{"compound": "B6GaTi2", "space_group": "R-3m", "method": "PBEsol+DMFT", "maximum PM-phase persistent d-shell moment [μ_B]": 0.034, "largest instantaneous d-shell magnetic moment [μ_B]": 1.566, "quasiparticle mass enhancement": 1.095}
{"compound": "SrCo2Ga2", "space_group": "I4/mmm", "method": "SevenNet-0 (machine-learned potential)", "polycrystalline shear modulus in the Voigt-Reuss-Hill approximation [GPa]": 23.79, "E_Hill [GPa]": 64.58, "second-order elastic constant C11 [GPa]": 109.0, "second-order elastic constant C12 [GPa]": 48.31, "second-order elastic constant C13 [GPa]": 64.44, "second-order elastic constant C33 [GPa]": 108.1}
{"compound": "AlGa3N2P2", "space_group": "Cm", "system": "uniaxial strain ∥ [010]: +0.75%", "method": "HSE", "average volume per atom [Å3/atom]": 15}
{"compound": "HfTi3", "space_group": "P4/mmm", "method": "optB88-vdW", "average volume per atom [Å3/atom]": 18}
{"compound": "Ge2Ni4Pd3PtSi2", "space_group": "I4mm", "method": "MACE-MPA-0 (machine-learned potential)", "formation energy [eV per atom]": -0.5}
{"compound": "LaTi2Si2C", "space_group": "P4/mmm", "method": "GGA-PBEsol", "second-order elastic constant C33 [GPa]": 239.7, "second-order elastic constant C44 [GPa]": 93.77, "Poisson's ratio νH in the Hill approximation": 0.213, "polycrystalline longitudinal elastic wave velocity vl [km/s]": 7.273, "S-wave velocity of the polycrystalline material [km/s]": 4.391, "elastic Debye temperature θD [K]": 567.8}
{"compound": "O5Sc2Sr2", "space_group": "C2/m", "system": "same cell size and shape as Ba2Sc2O5", "method": "GGA-PBEsol", "static εr": 23}
{"compound": "C6MgN6O6Sr2", "space_group": "R-3", "method": "r2SCAN+D3(BJ)-ATM", "formation energy [eV per atom]": -1.4}